Computed values

Within DFT (PBEsol), Mo2Co in I4/mcm is found to have an elastic constant C33 of 469.1 GPa and an elastic constant C44 of 133.2 GPa. Within DFT (PBEsol), In3P2As in #164 is found to have an elastic constant C33 of 116.5 GPa, an elastic constant C44 of 50.39 GPa and a Poisson's ratio from the Hill-averaged bulk and shear moduli of 0.300. Nb5CN4 in I4/m was studied in DFT (PBEsol), where its elastic constant C33 equals 725.6 GPa and its elastic constant C44 equals 107.9 GPa. Within DFT (PBEsol), thorium gallium silicide (ThGaSi) in #119 is found to have an elastic constant C33 of 157.3 GPa, an elastic constant C44 of 59.42 GPa, a Poisson's ratio from the Hill-averaged bulk and shear moduli of 0.297, a longitudinal wave velocity of the polycrystalline aggregate of 4.500 km/s, a shear sound speed (polycrystalline) of 2.418 km/s and an elastic Debye temperature θD of 292.3 K.